Calculated properties

Calculations on orthorhombic NaMoSbO6 (Ima2) (element: Na, temperature: 600, vacancies: 2) with PET-MAD, by classical dynamics (remark: an upper limit) yield a log10 of Na's tracer diffusion coefficient (or its upper limit) at 600 K with 2% of its sites empty, in dynamics under a universal potential of -7.24 cm²/s and a log10 of Na's ionic conductivity (or its upper limit) at 600 K with 2% of its sites empty, in dynamics under a universal potential of -2.90 S/cm.